{"compound": "β-phase Si3N4 (0001) surface with areal densities of 6.0 NH2/nm² and 6.0 NH/nm²", "system": "band of the N-H stretch of hydrogen-bonded NH2 bonded to Si (one mode per cell) at the reacting site after the step N-H* + Hf(NMe2)4 → N-Hf(NMe2)3* + HNMe2, 1.5 nm² surface cell", "method": "DFT-PBEsol", "remark": "not checked against measurements; the product may have lower forms", "per-cell infrared absorption intensity for light polarized normal to the surface [km/mol]": 93}
{"compound": "Si(100)-(2×1), with one H on each dimer atom", "system": "etch step H2O2(g) → H2O (near the surface, with no covalent bond to it) + O (on its neighbour Si and a further Si), with the surface's Si-Si parted (the first reaction of H2O2 near the Si-Si back bond of (*Ge)(*Si)(*SiH)SiH; Ge in place of one of the site's Si neighbours), 1.18 nm² cell", "method": "transition-state theory on rev-vdW-DF2//r2SCAN+rVV10", "remark": "r2SCAN+rVV10 missed its lab check on barriers; another bond may react more easily", "log10 of the gas-surface reaction rate per open site in s⁻¹ at 1 Torr and 25 °C, gas phase as the initial state": -3.4, "log10 of the gas-surface reaction rate per open site in s⁻¹ at 1 Torr and 250 °C, gas phase as the initial state": -1.0, "log10 of the gas-surface reaction rate per open site in s⁻¹ at 1 Torr and 600 °C, gas phase as the initial state": 0.5, "common logarithm of the elementary-step rate constant in s⁻¹ at 25 °C, referenced to the adsorbed state": 2.8, "common logarithm of the elementary-step rate constant in s⁻¹ at 250 °C, referenced to the adsorbed state": 6.7, "common logarithm of the elementary-step rate constant in s⁻¹ at 600 °C, referenced to the adsorbed state": 8.8}
{"compound": "iridium (Ir)", "space_group": "Fm-3m", "system": "freestanding 1.16 nm thick membrane with (100) surface orientation, made, 6 ML thick", "method": "PBEsol on rescaled r2SCAN geometries", "N(EF) [states/(eV atom)]": 1.00}
{"compound": "m-hafnium dioxide", "system": "Ru at the Hf position (Ru_Hf), charge +1, spin 3/2, about C1 symmetry, nucleus: O with 3 Hf at 2.06 to 2.12 Å, 2.76 Å from the atom with the most spin", "method": "DFT-HSE06", "¹⁷O A_iso [MHz]": -2.94, "anisotropic ¹⁷O hyperfine coupling constant b (A∥ = a + 2b) [MHz]": -1.91, "quadrupolar coupling constant χ of oxygen-17 [MHz]": 1.80, "asymmetry parameter of the electric-field-gradient (EFG) tensor": 0.33, "N↑ − N↓ in the atom's Voronoi cell [electrons]": 0.030, "PAW-sphere s spin population of the atom [electrons]": 0.001}
{"compound": "polar o-phase (Pca21) Hf0.5Zr0.5O2 (001) film with 8 layers of metal ions and vacuum on both sides", "system": "polar axis ∥ c, alternating Hf/Zr planes, 2 H2O added per face per 26 Å², +/− faces from as-cut P", "method": "one-shot HSE06 on r2SCAN+rVV10 orbitals and geometries", "remark": "the same calculation in r2SCAN+rVV10 missed its lab check; the film left that phase as it relaxed, and what it became depends on the search; rough, as the bare film leaves this phase", "energy of adsorption on the initially bare film, per H2O (negative when energetically favoured) [eV]": -1.367}
{"compound": "IGZO (InGaZnO4)", "space_group": "P2/m", "system": "Mn at the Ga position (Mn_Ga), Ga and Zn ordered in rows, charge 0, spin 2, about Cs symmetry, nucleus: In with 6 O at 2.14 to 2.25 Å, 3.63 Å from the atom with the most spin, mean of 2 alike", "method": "PBEsol on HSE06 geometries", "remark": "the sign means little, as η is near 1", "CQ(¹¹⁵In) [MHz]": -153}
{"compound": "1H-WSe2 monolayer, free-standing, with one top-side Se point vacancy and one Zn atom", "system": "adatom arriving from the upper side, at its relaxed position", "method": "r2SCAN+rVV10", "Bader charge of Zn [e]": 0.02, "Hirshfeld-partitioned spin magnetization on Zn [μB]": 0.00, "total magnetisation [μB]": 0, "shortest Zn-Se distance [Å]": 3.75, "shortest Zn-W distance [Å]": 4.12}
{"compound": "β-gallia", "system": "C at the O position next to an interstitial H atom (C_O–H_i), charge 0, spin 1/2, on the O site with 3 Ga at a mean 1.91 Å, about Cs symmetry, nucleus: Ga with 4 O at 1.83 to 1.87 Å, 3.51 Å from the atom with the most spin, mean of 2 alike", "method": "PBEsol on HSE06 geometries", "remark": "this charge is never the stable one; the isotropic part lacks core polarization", "isotropic hf interaction constant a of ⁶⁹Ga [MHz]": -7.77, "anisotropic part (A∥ − a_iso)/2 of the ⁶⁹Ga hyperfine interaction [MHz]": 0.32}
{"compound": "amorphous In-Ga-Zn oxide (In:Ga:Zn = 2:1:1)", "system": "O atom (bonded to 2 In, 1 Ga and 1 Zn at 1.96 to 2.19 Å), defect-free, quenched sample 2", "method": "r2SCAN with semicore states", "remark": "such values missed their lab check; a learned potential made the glass", "¹⁷O C_Q [MHz]": -2.01}
{"compound": "tantalum metal (Ta)", "space_group": "Im-3m", "system": "freestanding 3.98 nm thick membrane with (110) surface orientation, made, 17 ML thick", "method": "PBEsol on rescaled r2SCAN geometries", "N(EF) [states/(eV atom)]": 1.27}
{"compound": "amorphous ternary oxide containing indium and gallium in a mole ratio of 3 to 1", "system": "O atom (bonded to 3 In; to 3 In and 1 Ga without the defect; 3.00 Å from the defect) at interstitial H (charge -1; as a hydroxyl; nearest metals In at 2.6 Å, In at 2.6 Å, In at 2.6 Å, In at 2.8 Å and In at 3.1 Å)", "method": "HSE06 on r2SCAN geometries", "remark": "such values missed their lab check; a learned potential made the glass; it may ionize in a larger cell; metals trap two of the electrons, and in HSE06 such forms are almost never as stable as charge +1; includes a lasting rearrangement of the glass", "¹⁷O C_Q [MHz]": 3.40}
{"compound": "gas-phase dissociative ionization e⁻ + imidazole → C3H3N2⁺ (SMILES C1=CN=C[N]1) + H + 2 e⁻", "method": "CCSD(T)//ωB97X-D3(BJ)", "Eth (thermochemical, 0 K) [eV]": 13.67}
{"compound": "gas-phase reaction AlH2(OtBu) → AlH2(OH) + Me2C=CH2", "method": "r2SCAN-D4//PBE0-D3(BJ)", "remark": "not checked against measurements", "enthalpy of activation at 298 K (one step) [kJ mol⁻¹]": 224.6}
{"compound": "RhAl(110) slab with Al/Rh termination and a CH3CH(CH2)CH3 adsorbate layer", "system": "supercell area of 1.01 nm²", "method": "optB88-vdW//rev-vdW-DF2", "remark": "not checked against measurements; lies above a mixture of thinner and denser layers in rev-vdW-DF2", "average formation energy per adsorbate with respect to CH4 and H2 gases, 2.0 adsorbates/nm² [eV]": 2.24}
{"compound": "Ca-Hf co-doped h-BN-like GaN (25% Ca, 25% Hf of cation sites), constrained to be planar", "system": "zero pressure, one Ga24Ca12Hf12N48 SQS", "method": "r2SCAN+rVV10", "remark": "not checked against measurements", "energy relative to the wurtzite phase [meV per formula unit]": 128.3}
{"compound": "SiHF* → SiH* + F* on Ni/Si-terminated NiSi(111)", "method": "harmonic transition-state theory on RPBE//rev-vdW-DF2", "remark": "the surface itself rearranges", "log10 k_fwd (s⁻¹) at 200 °C": 6.5, "log10 k_fwd (s⁻¹) at 300 °C": 7.5, "log10 k_fwd (s⁻¹) at 400 °C": 8.2, "log₁₀(k_−1/s⁻¹), reverse step, per site with θ = 1 for each reacting adsorbate, T = 300 °C": 0.5}
{"compound": "thermal ALD of Ru on Ru(0001) from Ru(chd)(CO)3, then NH3, then H2", "system": "doses: 10 Pa for 2 s then 100 Pa for 10 s then 100 Pa for 10 s, with 5 s purges, chd: 1,3-cyclohexadiene", "method": "a mean-field microkinetic model on rev-vdW-DF2 (worse than guessing on published processes)", "remark": "this model missed its lab check; the model has no sink for the precursor's carbon, so any that stays limits growth; by-products leave only because the model's crowding weakens their binding; unlimited, CVD-like growth from an endless supply of gas, with solid C favoured; not yet steady", "net Ru GPC at 100 °C [atoms/nm²]": 0.78}
{"compound": "N2O adsorbed on bare Ti(0001)", "system": "coverage 0.84 per nm², intact", "method": "r2SCAN+rVV10", "remark": "the slab's magnetism is unchecked; the slab's magnetism is probably much exaggerated; at best metastable, as a reacted form is lower in r2SCAN+rVV10; some Bader basins are ill defined", "sum of the net atomic Bader charges over the adsorbate [e]": -2.13}
{"compound": "SiF3N(CH3)2 dissociation into N(CH3)2 and SiF3 on the Si-terminated (011) surface of PtSi (lattice axes b < a < c)", "method": "rev-vdW-DF2", "remark": "this method missed its lab check", "forward activation barrier from the adsorbed reactant [eV]": 0.30, "apparent activation energy relative to the gas-phase reactant [eV]": -0.51}
{"compound": "hydroxylated m-ZrO2(-111) surface (4.5 bridging OH/nm²)", "system": "H2 adsorbed on a full inhibitor layer of 3-hexyne (bound by hexyne + H* → C6H11*; 3.0 per nm²), 1.33 nm² supercell, gas pressure 10 Pa", "method": "transition-state theory on ωB97M-V//r2SCAN+rVV10", "remark": "r2SCAN+rVV10 missed its lab check on layers' densities and losses", "log₁₀ of the equilibrium fractional surface coverage of the undissociated molecule at 250 °C, reactions excluded": -9.4}
{"compound": "gaseous Ru(acac)2(CO)2", "system": "name: bis(acetylacetonato)dicarbonylruthenium", "method": "ωB97M-V without VV10//ωB97X-D3(BJ)", "permanent dipole moment (PDM) [D]": 2.97}
{"compound": "gaseous MoCpMe2", "system": "name: (cyclopentadienyl)dimethylmolybdenum", "method": "ωB97M-V//ωB97X-D3(BJ)", "remark": "a ground state's spin is unsure", "multiplicity of the electronic ground state": 4}
{"compound": "Ta(CH3CH(CH2)CH3)(CH3)3Cl* → Ta(CH3)3Cl* + CH3CH(CH2)CH3* on the Al-terminated Al3Ta(110) surface", "method": "harmonic transition-state theory on rev-vdW-DF2", "remark": "this method missed its lab check on barriers", "log10 k_fwd (s⁻¹) at 200 °C": 7.9, "log10 k_fwd (s⁻¹) at 300 °C": 8.7, "log10 k_fwd (s⁻¹) at 400 °C": 9.3, "log₁₀(k_−1/s⁻¹), reverse step, per site with θ = 1 for each reacting adsorbate, T = 300 °C": -3.4}
{"compound": "amorphous ternary oxide containing indium and zinc in a mole ratio of 1 to 5", "system": "In atom (bonded to 4 O; to 5 O without the defect; 2.10 Å from the defect) at an O vacancy holding two H (charge +2; as one H on metal and a hydroxyl; the missing O was bonded to 3 In; nearest metals In at 2.1 Å, In at 2.2 Å, In at 2.9 Å, Zn at 3.5 Å and In at 3.6 Å)", "method": "HSE06 on r2SCAN geometries", "remark": "such values missed their lab check, which had only other elements; a learned potential made the glass", "C_Q(¹¹⁵In) [MHz]": -457}
{"compound": "gas-phase reaction Zr(CH2tBu)Cl3 → ZrCl3 + CH2tBu", "method": "a collision-limit estimate on ωB97M-V//PBE0-D3(BJ)", "remark": "not checked against measurements", "log10 of the upper limit to the high-pressure-limit rate constant (s⁻¹) at 200 °C": -11.5, "log10 of the upper limit to the high-pressure-limit rate constant (s⁻¹) at 300 °C": -6.0, "log10 of the upper limit to the high-pressure-limit rate constant (s⁻¹) at 400 °C": -2.2}
{"compound": "bare W(110) slab", "system": "N atom (bonded to H, N and C, and to W of the surface) of intact adsorbed 1,2,4-triazole, surface coverage 0.88 nm⁻²", "method": "r2SCAN on r2SCAN+rVV10 geometries", "N Bader charge (ground state) [e]": -0.85, "net Bader charge of the core-ionized nitrogen atom, core-hole charge included [e]": -0.95, "extra electrons in the adsorbate's Bader volumes with the core hole relative to the ground state (overestimate of charge transfer)": 0.70}
{"compound": "Σ11 (113)[1-10] symmetric tilt grain boundary in rock-salt HfN", "method": "DFT-r2SCAN", "remark": "not checked against measurements", "work of separation [J m⁻²]": 3.00}
{"compound": "Ti(OiPr)4 adsorbed on TiN(111), with a full layer of O in the places of the next N, and H on one O in three", "system": "molecular adsorption, coverage 0.62 nm⁻²", "method": "vdW-DF2", "remark": "not checked against measurements; an idealized termination", "Ead (negative values indicate attraction to the surface) [eV]": -1.49}
{"compound": "3C-SiC:P (F-43m, 0.926% of C sites, [P] = 4.5×10²⁰ cm⁻³)", "system": "periodic neutral impurities, r2SCAN lattice of the undoped host, spin-orbit coupling neglected", "method": "LAK on r2SCAN geometries", "remark": "the same calculation in HSE06 missed its lab check", "calculated Δ(EC − EV) of the pristine host with the same density n of jellium-compensated electrons [eV]": -0.015, "m*_opt (undoped host + jellium, same electron concentration) [mₑ]": 0.336, "unscreened ωp of the jellium-compensated pristine host at equal electron concentration [eV]": 1.36}
{"compound": "isolated neutral P–P diatomic system", "system": "lowest electronic state found, interaction energy divided by the bare nuclear Coulomb repulsion", "method": "scalar-relativistic r2SCAN", "remark": "not checked against measurements", "ratio of the interatomic potential to the unscreened nuclear Coulomb repulsion at 0.125 Å": 0.437, "ratio of the interatomic potential to the unscreened nuclear Coulomb repulsion at 0.15 Å": 0.384, "ratio of the interatomic potential to the unscreened nuclear Coulomb repulsion at 0.2 Å": 0.298, "ratio of the interatomic potential to the unscreened nuclear Coulomb repulsion at 0.25 Å": 0.234, "ratio of the interatomic potential to the unscreened nuclear Coulomb repulsion at 0.3 Å": 0.189, "ratio of the interatomic potential to the unscreened nuclear Coulomb repulsion at 0.35 Å": 0.158}
{"compound": "amorphous ternary oxide containing gallium and zinc in a mole ratio of 2 to 1", "system": "Ga atom (neighbours O at 1.83, 1.91, 1.92, 1.99 and 2.16 Å; nearest metal Ga at 2.84 Å; 4.91 Å from the defect) at an O vacancy (charge +1; the missing O was bonded to 2 Ga and 1 Zn; nearest metals Ga at 1.4 Å, Ga at 1.8 Å, Zn at 2.6 Å, Ga at 3.5 Å and Zn at 3.6 Å)", "method": "DFT-r2SCAN", "remark": "a learned potential made the glass; this form is never the stable one in HSE06", "integrated s spin density within the atom's PAW sphere [electrons]": 0.001, "l = 1 projected spin population in the atom's PAW augmentation sphere [electrons]": 0.001, "d contribution to the atomic spin moment inside the PAW sphere [electrons]": 0.001}
{"compound": "SrSn", "space_group": "Cmcm", "system": "r2SCAN structure, axes c < a < b", "method": "r2SCAN with spin–orbit coupling", "G/A (ballistic) across (001) [×10¹⁵ S/m²]": 0.229, "G/A (ballistic) across (100) [×10¹⁵ S/m²]": 0.174, "G/A (ballistic) across (010) [×10¹⁵ S/m²]": 0.115, "G/A (ballistic) across (110) [×10¹⁵ S/m²]": 0.175, "G/A (ballistic) across (101) [×10¹⁵ S/m²]": 0.213, "G/A (ballistic) across (011) [×10¹⁵ S/m²]": 0.218}